Simulation summary

r2SCAN+rVV10 run on free-standing wurtzite (P6_3mc) ZnO(11-20) slab with 3 cation layers, clean surface (remark: not checked against measurements) finished: surface stress component parallel to the 5.20 Å lattice vector (positive = tensile) = -0.57 N/m, tension-positive surface stress at right angles to the cell's 5.20 Å side = 0.05 N/m, shear surface stress along the 5.20 Å cell edge (absolute value) = 0.00 N/m
r2SCAN+rVV10 run on freestanding (100)-oriented tetragonal ZrO2 (P42/nmc) thin film with a thickness of 8 cation layers, planes indexed in a 3.6 Å × 3.6 Å × 5.2 Å cell, 3 O → 2 N exchanges at a coverage of 1 per 37 Å² cell on each face (remark: not checked against measurements; it may have no barrier to the lower form; only metastable) finished: surface stress component parallel to the 5.20 Å lattice vector (positive = tensile) = -2.26 N/m, tension-positive surface stress at right angles to the cell's 5.20 Å side = 3.99 N/m, shear surface stress along the 5.20 Å cell edge (absolute value) = 0.06 N/m
r2SCAN+rVV10 run on unsupported (100) nanosheet comprising 8 cationic layers of orthorhombic Pbcn-HfO2, bare slab, Miller indices for a 4.9 × 5.7 × 5.2 Å cell (remark: not checked against measurements) finished: surface stress component parallel to the 5.20 Å lattice vector (positive = tensile) = -3.72 N/m, tension-positive surface stress at right angles to the cell's 5.20 Å side = -0.48 N/m, shear surface stress along the 5.20 Å cell edge (absolute value) = 0.00 N/m